{"formula": "Nb2 Pt1", "case": "(101)-oriented slab, thickness ~12 Å, Ta replacing the outermost Nb atoms", "xc": "HSE06 hybrid DFT", "density of electronic states g(E) within roughly 0.2 eV on either side of the Fermi level [states/eV per atom]": 0.789}
{"formula": "beta-NaGaO₂ (010)", "case": "t_film = 3.6 Å", "xc": "SevenNet-0 (machine-learned potential)", "surface energy σ [J/m²]": 0.97}
{"formula": "InGa2Al3P6", "sg": "C2", "case": "(100) surface, 17.6 Å film", "xc": "HSE06 hybrid DFT", "ionization potential (IP) [eV]": 6.03}
{"formula": "CdAlSbSe", "sg": "R3m", "case": "(11-20) surface, 6.5 Å film", "xc": "r²SCAN+D4", "surface energy σ [J/m²]": 0.59}
{"formula": "Pt2 Se8 Sn1 Ti1", "sg": "P3m1", "case": "Al(Sn), 1 of 4 replaced", "xc": "optB88-vdW", "density of electronic states g(E) within roughly 0.4 eV on either side of the Fermi level [states/eV per atom]": 0.318}
{"formula": "Ag8 Au1 Pt2 (001)", "sg": "C2/m", "case": "t_film = 18.3 Å", "xc": "r2SCAN meta-GGA", "surface energy σ [J/m²]": 1.44}
{"formula": "Mn1 Si2 V5", "sg": "P4̄m2", "case": "neutral vanadium-on-Mn antisite, 32 atoms/cell", "xc": "r2SCAN meta-GGA", "density of electronic states g(E) within roughly 0.4 eV on either side of the Fermi level [states/eV per atom]": 0.935}
{"formula": "Ni4 Zn1 (110)", "sg": "I4/m", "case": "t_film = 3.9 Å", "xc": "vdW-DF2", "magnetic moment per atom [μB/atom]": 0.41}